According to PBE, YGaSc2Al2N6 (C2) (at 6 GPa) has a hole effective mass m<sub>h</sub>* harmonically averaged over directions of 0.488 mₑ.
At the PBEsol level, InB<sub>3</sub>N<sub>2</sub>As<sub>2</sub> (R3m) (P = 12 GPa) shows a (V − V<sub>0</sub>)/V<sub>0</sub> of -6.987 %.
At the PBE level, HfVO<sub>4</sub> (I4<sub>1</sub>md) shows a formation energy from the elements of -2.82 eV per atom.
At the r²SCAN level, Ca<sub>2</sub>ZrNbO<sub>6</sub> (I4/m) shows a N(E<sub>F</sub>) of 0.272 states/eV per atom.
At the GFN1-xTB (tight binding) level, NbWS<sub>4</sub> (P-6m2) (+3% biaxial strain parallel to (0001)) shows a density of states within about 0.2 eV of the Fermi energy of 0.797 states/eV per atom, a total energy per atom referenced to zero strain of 17.46 meV per atom and an average in-plane normal stress (+ tensile, − compressive) of 5.130 GPa.
According to LDA, ordered ZnS<sub>0.5</sub>Se<sub>0.5</sub> (Cm) (-0.5% biaxial strain parallel to (100)) has a calculated min. direct gap of 1.481 eV.
At the PET-OMat-S (machine-learned potential) level, ordered Sr<sub>0.5</sub>Ca<sub>0.5</sub>CuSb (P-3m1) shows a bulk modulus K of 49 GPa.
At the optB88-vdW level, Mg<sub>5</sub>Zn<sub>2</sub>O<sub>7</sub> (R-3m) (ε = -2.25% along [11-20], all other strain components zero) shows a hole effective mass m<sub>h</sub>* harmonically averaged over directions of 1.125 mₑ.
According to PBE, hcp gold ((11-20) biaxial strain, ε<sub>∥</sub> = +1.6%, ε<sub>⊥</sub> = 0) (remark: doubtful) has a density of states within about 0.2 eV of the Fermi energy of 0.312 states/eV per atom and a total energy per atom referenced to zero strain of 6.827 meV per atom.
According to r²SCAN, La<sub>2</sub>Tl (P6<sub>3</sub>/mmc) has a formation energy from the elements of -0.41 eV per atom.
At the PBE level, Li<sub>5</sub>TaO<sub>5</sub> (C2/m) (uniaxial strain ∥ [100]: +0.8%) shows a distance from tantalum to the furthest atom in its first coordination sphere of 2.008 Å and a mean strain normal to the load axis of -0.131 %.
At the optB88-vdW level, Hf2TiS6 (P-3m1) (+1.6% biaxial strain in the (0001) plane, other dimensions held) shows a calculated min. direct gap of 0.365 eV.
According to PBE+D3(BJ), ordered In<sub>0.625</sub>Ga<sub>0.375</sub>Te<sub>0.375</sub>Se<sub>0.625</sub> (Cm) (uniaxial strain ∥ [010]: -3%) has a CBM effective mass of 0.07 mₑ.
According to PBEsol, K2SnGeCl6 (Pm) (-0.75% biaxial strain in the (100) plane) has a total energy per atom referenced to zero strain of 0.295 meV per atom and an average in-plane normal stress (+ tensile, − compressive) of -0.132 GPa.
According to rev-vdW-DF2, AlBN<sub>2</sub> (Pm) ((001) biaxial strain, ε<sub>∥</sub> = +2.4%, ε<sub>⊥</sub> = 0) has a total energy per atom referenced to zero strain of 13.02 meV per atom and an average in-plane normal stress (+ tensile, − compressive) of 8.896 GPa.
According to GFN1-xTB (tight binding), HfSi<sub>2</sub>N<sub>4</sub> (R3m) (-2% biaxial strain parallel to (11-20)) has a CBM effective mass of 2.54 mₑ.
According to r²SCAN, Ni6GaSn (P-6m2) (+3.6% biaxial strain in the (0001) plane) (remark: doubtful) has a density of states within about 0.2 eV of the Fermi energy of 0.744 states/eV per atom.
Experimentally, unstrained Fe3Ga (Fm-3m) has an ordered moment of 1.5 μB (for Fe, 298 K, site A). At the PBE level, L12 Fe<sub>3</sub>Ga (ε = -2.4% along [001], all other strain components zero) shows a density of states within about 0.2 eV of the Fermi energy of 0.482 states/eV per atom, a spin polarisation near the Fermi level of -20.57 %, a maximum local spin moment of 2.386 Bohr magnetons, a total energy per atom referenced to zero strain of 4.497 meV per atom and a longitudinal stress in uniaxial tension (+) or compression (−) of -4.844 GPa.
At the r²SCAN level, W<sub>2</sub>CoZn<sub>2</sub>O<sub>8</sub> (C2/c) shows a net magnetization of 0.08 μB/atom.
At the PBEsol level, ordered PbTi<sub>0.5</sub>Zr<sub>0.5</sub>O<sub>3</sub> (P4/mmm) shows a crystal density of 8.176 g/cm3, an average nearest-neighbor distance ⟨d<sub>NN</sub>⟩ of 2.140 Å, a cell parameter a of 4.055 Å, a length of lattice vector c of 8.024 Å and a mean distance between the titanium site and the 6 closest atoms of 1.986 Å.
According to PBE, TbFe4As2 (P42/mnm) has a formation energy from the elements of -0.43 eV per atom.
According to Stillinger-Weber (force field), ordered ZnS<sub>0.8</sub>Se<sub>0.2</sub> (R3m) has a volume of 20.4 Å3/atom.
When RuS2 (Pa-3) is measured, the band gap is 1.4 eV. At the HSE06 level, pyrite-type RuS2 (Pa-3) shows a calculated energy band gap of 1.52 eV.
At the r²SCAN level, LiMnRhO4 (Imma) (+1% uniaxial strain along [100]) shows a maximum local spin moment of 2.909 Bohr magnetons.